Calculated properties

| formula | symmetry | method | result |
|---|---|---|---|
| orthorhombic Mg6NiPt5 | Cmmm, No. 65 | r2SCAN meta-GGA | C11 208 GPa; C12 82.4 GPa; C13 110 GPa; C22 207 GPa; C23 109 GPa; C33 156 GPa |
| CaRu2Ge2 | I4/mmm | r2SCAN meta-GGA | C11 201 GPa; C12 75.2 GPa; C13 79.1 GPa; C33 154 GPa; C44 50.7 GPa; C66 77.1 GPa |
| YCoRh2Ga4 | R-3m | r2SCAN meta-GGA | C11 237 GPa; C12 108 GPa; C13 74.8 GPa; C33 152 GPa; C44 62.4 GPa; C14 -33.1 GPa |
| monoclinic C17H19ClN2O3 | C2, No. 5 | r2SCAN+rVV10 | C44 7.3 GPa; C55 12.8 GPa; C66 4.4 GPa; C15 -4.0 GPa; C25 -3.5 GPa; C35 -7.4 GPa |
| Rh4Sn3P | Pm | r2SCAN meta-GGA | C44 60.3 GPa; C55 72.1 GPa; C66 74.5 GPa; C15 -9.6 GPa; C25 3.3 GPa; C35 5.2 GPa |
| triclinic AuAsSe4 | P-1, No. 2 | r2SCAN+rVV10 | C44 15.1 GPa; C55 15.2 GPa; C66 14.9 GPa; C14 11.1 GPa; C15 -10.3 GPa; C16 -9.6 GPa |
| monoclinic La2NiGe2 | C2/m, No. 12 | r2SCAN meta-GGA | C46 9.3 GPa |
| orthorhombic ScTaB4 | Immm, No. 71 | r2SCAN meta-GGA | C44 268 GPa; C55 268 GPa; C66 286 GPa |
| monoclinic Bi4ZnO9 | P2/c, No. 13 | r2SCAN meta-GGA | C46 1.6 GPa |
| C3H10CdCl3N | Pnma | r2SCAN+rVV10 | C11 25.5 GPa; C12 9.0 GPa; C13 9.0 GPa; C22 38.8 GPa; C23 9.8 GPa; C33 25.1 GPa |
| triclinic C16H30Al2N2O2 | P-1, No. 2 | r2SCAN+rVV10 | C45 0.9 GPa; C46 0.4 GPa; C56 3.1 GPa |
| triclinic Li2Ag4P6O18·2H2O | P-1, No. 2 | r2SCAN meta-GGA | C11 61.6 GPa; C12 33.3 GPa; C13 33.8 GPa; C22 81.8 GPa; C23 46.5 GPa; C33 77.9 GPa |